First-principles data

formula & symmetry & system & functional & remark & CBM depth below vacuum [eV] & lab value \\
\hline
WMo$_{2}$S$_{6}$ & Cm & 2D form, 2-layer & DFT (PBEsol) & doubtful & 4.25 & - \\
PbGeSSe & Pmn21 & (100) surface, 8.0 Å film & DFT (PBE) & - & 3.69 & - \\
polar orthorhombic ZrO$_{2}$ & - & (100) face, 10.6 Å slab & DFT (PBE) & doubtful: the cells may differ in a second way, such as a distortion that only some of them made, so their differences needn't come from the stated change & 3.31 & ZrO2 (phase not stated): electron affinity = 2.5 eV \\
ordered Al$_{0.5}$Ga$_{0.5}$As & Cm & (010) face, 17.9 Å slab & optB88-vdW & - & 3.80 & - \\
ordered AgCl$_{0.6}$Br$_{0.4}$ & Immm & (100) face, 3.9 Å slab & DFT (PBEsol) & - & 3.99 & - \\
GeSb$_{2}$Te$_{4}$ & R3m & 2D form, 1 ML & HSE03 & doubtful & 4.17 & - \\
ordered Zr$_{0.5}$Ti$_{0.5}$S$_{3}$ & - & 2D form & r2SCAN meta-GGA & doubtful & 5.16 & - \\
ordered Ga$_{0.2}$Al$_{0.8}$As$_{0.6}$Sb$_{0.4}$ & R3m & (11-20) face, 8.3 Å slab & r2SCAN meta-GGA & - & 4.09 & - \\
Nowotny–Juza LiZnN & - & (110) face, 10.4 Å slab & RPBE+D3 & - & 3.03 & - \\
LaTeF & P4/nmm & (100) surface, 10.6 Å film & PBE+D3(BJ) & - & 2.97 & - \\
In$_{2}$AlAsSb$_{2}$ & Imm2 & (010) face, 13.2 Å slab & DFT-LDA & - & 4.30 & - \\
KCdSb & P4/nmm & (100) face, 11.9 Å slab & HSE06+D3(BJ) & - & 2.87 & - \\
HfPtSe$_{2}$Te$_{2}$ & - & 2D form & HSEsol & doubtful: the cells may differ in a second way, such as a distortion that only some of them made, so their differences needn't come from the stated change & 4.36 & - \\
SrCu$_{2}$S$_{2}$ & I4/mmm & (101) face, 10.7 Å slab & r²SCAN0 & - & 2.98 & - \\
SrBr$_{2}$ & Pnma & (100) face, 11.5 Å slab & DFT (PBEsol) & - & 2.89 & - \\
anatase TiO2 & I41/amd & (100) surface, 5.7 Å film & HSE06 hybrid DFT & - & 4.26 & TiO2 (anatase, I41/amd): electron affinity = 3.9 eV \\
AlAs & Pa-3 & (001) face, 7.0 Å slab & r2SCAN meta-GGA & - & 3.82 & AlAs (F-43m): electron affinity = 3.5 eV (approximate value) \\
GaP & - & (110) face, 5.8 Å slab & revPBE & - & 4.82 & electron affinity = 3.45 eV (single crystal, (110) face, cleaved surface, approximate preliminary value, photoemission) \\
HfSnO$_{4}$ & Cmmm & (010) face, 10.2 Å slab & DFT (PBE) & - & 5.79 & - \\
Y$_{2}$O$_{3}$ & R-3c & (0001) face, 10.0 Å slab & DFT (PBEsol) & - & 1.14 & Y2O3 (Ia-3): electron affinity = 1.84 eV \\
orthorhombic SrSnO3 & Pnma & (100) surface, 5.8 Å film & DFT (PBEsol) & - & 3.18 & - \\
GeTe & - & 2D form & HSE06 hybrid DFT & - & 3.21 & - \\
In2SeS & R3m & sheet, 1 layer & rVV10 & doubtful & 4.75 & - \\
CuPt-ordered In2PAs & R3m & (11-20) surface, 8.4 Å film & LDA+SOC & - & 4.31 & - \\